Calculated properties

HISS gives the (001) surface plane of ordered Ta0.8Nb0.2 (I4/m, No. 87) (t_film = 6.6 Å) a calculated band gap of 0.00 eV.

OFR2 predicts that CuAu3 (Pm-3m, No. 221) has a density of states within about 0.4 eV of the Fermi level of 0.276 states/eV per atom.

DFT (r2SCAN) gives AlTi4GeN2 (P-6m2, No. 187) a volume of 12.9 Å³/atom.

hybrid DFT (HSE06) predicts that a film, in (0001) orientation, of PdCo (≈8-Å-thick layer, film plane {111} in the underlying cubic frame) (remark: doubtful: the run may have ended in a false, metastable or unconverged electronic or spin state) has a work function of 4.63 eV.

hybrid DFT (HSE06) gives Cd substituting for Zn in ZnAl2Te4 (P-42m) (1 in 4) a calculated widest gap near the Fermi level of 2.288 eV and a calculated gap between filled and empty levels of 2.288 eV.

vdW-DF3-opt2 gives the (110) surface plane of In2AgCa3 (P4/mmm, No. 123) (t_film = 5.2 Å) (remark: doubtful) a density of states within about 0.2 eV of the Fermi level of 0.634 states/eV per atom.

DFT (PBEsol) predicts that CN5H4Cl (Cc, No. 9) has a lattice constant a of 5.530 Å, a lattice constant b of 10.54 Å and a lattice constant c of 9.766 Å.

DFT-LDA gives the (11-20) surface plane of BeNaP (P-6m2, No. 187) (t_film = 3.7 Å) (remark: doubtful: it includes the strain energy of another functional's geometry) a surface energy of 0.99 J/m2.

DFT (PBEsol) gives a (11-20) film of Mg2PbS3 (about 8 Å thick (on the ordered crystal's own axes), with Zn for the outermost Pb) a mean distance to the nearest neighbour of 2.402 Å, a height between the outermost atoms of 6.621 Å and a distance from a replaced site to the nearest atom of the rest of the film of 2.137 Å.

DFT-LDA predicts that the (110) surface plane of GaCoFeTi (F-43m, No. 216) (t_film = 8.1 Å) (remark: doubtful) has a work function of 4.81 eV.

TASK gives Ge5Si2 (R3m) a calculated widest gap near the Fermi level of 1.027 eV and a calculated gap between filled and empty levels of 1.027 eV.

DFT (r2SCAN) predicts that the (110) surface of Ag5Cu (P4/mmm) (4.0 Å film) (remark: doubtful) has a work function of 4.47 eV.

DD-RSH-CAM predicts that B incorporated on the Be sublattice (BBe) (site 1 of 2) in Be2MgTe3 (Cc, No. 9) (1 out of 12) (remark: doubtful) has a net spin moment of the cell of 0.500 μB and a largest spin moment on one atom of 0.147 μB.

DFT (PBEsol) predicts that Bi incorporated on the Mn sublattice (BiMn) in A-site-ordered perovskite Mn4Cu3EuO12 (1 out of 8) (remark: not the ground state) has a density of states within about 0.4 eV of the Fermi level of 0.537 states/eV per atom, a spin polarisation near the Fermi level of 64.50 %, a net spin moment of the cell of 28.11 μB and a largest spin moment on one atom of 6.268 μB.

HSE03 gives the (100) surface plane of Hf3Sb (I-4, No. 82) (t_film = 11.1 Å) (remark: doubtful: it includes the strain energy of another functional's geometry) a surface energy of 1.75 J/m2.

rev-vdW-DF2 gives Pb incorporated on the Sn sublattice (PbSn) in Sn3Pt2 (R-3c, No. 167) (1 out of 18) (remark: doubtful: it includes the strain energy of another functional's geometry) a substitution energy of 0.48 eV.